Computed values

* CrCo5Ga4 (space group P4/mmm), (110) surface, 4.0 Å film: HSE06 hybrid DFT (remark: doubtful) WF 4.39 eV
* InPt$_{2}$Sc$_{3}$ (space group #123), (101) surface plane, d$_{slab}$ = 12.6 Å: SG4 WF 3.68 eV
* InPt$_{4}$Sc$_{3}$ (space group #166), (10-10) surface plane, d$_{slab}$ = 6.6 Å: HSE06 hybrid DFT WF 3.62 eV
* VMo2 (space group Cmcm), (110) surface, 12.0 Å film: DFT-LDA WF 4.03 eV
* CuTeSe (space group #198), (110) surface plane, d$_{slab}$ = 8.9 Å: DFT (PBEsol) WF 5.03 eV
* NiMo$_{4}$Ta$_{5}$ (space group #123), (110) surface plane, d$_{slab}$ = 9.0 Å: BEEF-vdW WF 4.81 eV
* Zr$_{3}$N$_{2}$ (space group #160), (11-20) surface plane, d$_{slab}$ = 4.8 Å: r2SCAN+SOC WF 3.24 eV
* NiRhMg$_{4}$ (space group #123), (110) surface plane, d$_{slab}$ = 11.0 Å: DFT (PBEsol) WF 4.04 eV
* ZnBa$_{2}$ (space group #139), (110) surface plane, d$_{slab}$ = 5.7 Å: r2SCAN meta-GGA WF 2.38 eV
* HfPo (space group #194), (11-20) surface plane, d$_{slab}$ = 3.7 Å: DFT (PBEsol) WF 3.68 eV
* In2GaTe3 (space group I4/mmm), (110) surface, 9.1 Å film: r2SCAN meta-GGA (remark: doubtful) WF 4.64 eV
* TiZn (space group P4/mmm), (101) surface, 9.0 Å film: DFT-LDA WF 4.56 eV
* PdTa (space group #123), (101) surface plane, d$_{slab}$ = 11.5 Å: WC WF 4.63 eV
* Sc$_{5}$Se$_{4}$S (space group #71), (010) surface plane, d$_{slab}$ = 5.3 Å: r2SCAN meta-GGA WF 3.30 eV
* AlAg$_{2}$Ba (space group #166), (10-10) surface plane, d$_{slab}$ = 7.9 Å: r2SCAN+D3(BJ) WF 3.45 eV
* RhCu2Al3 (space group P-3m1), (11-20) surface, 4.2 Å film: SOGGA WF 4.77 eV
* Rh$_{3}$ScY$_{2}$, (010)-oriented film, approximately 14 Å thick, {110} in cubic notation: DFT (PBEsol) WF 3.48 eV
* orthorhombic CoSe2 (space group Pnnm), (010) surface, 11.4 Å film: r2SCAN meta-GGA WF 5.26 eV
* Hf2Ni4ZnGa (space group P-3m1), (11-20) surface, 10.1 Å film: HSE06 hybrid DFT WF 4.35 eV
* AgHf$_{6}$Sb$_{2}$ (space group #189), (10-10) surface plane, d$_{slab}$ = 20.0 Å: r2SCAN meta-GGA WF 4.03 eV
* SnAgY, (10-10)-oriented film, around 8 angstroms thick, outermost silver swapped out for cadmium: vdW-DF-C09 (remark: doubtful) WF 4.33 eV
* Y5Ir4In (space group P4/mmm), (110) surface, 9.4 Å film: N12 WF 3.22 eV
* Nb3Al2 (space group P4/mbm), (100) surface, 13.9 Å film: HSE06 hybrid DFT WF 4.18 eV
* Pd$_{4}$Sr$_{2}$P$_{3}$ (space group #119), (100) surface plane, d$_{slab}$ = 8.4 Å: DFT (PBEsol) WF 3.83 eV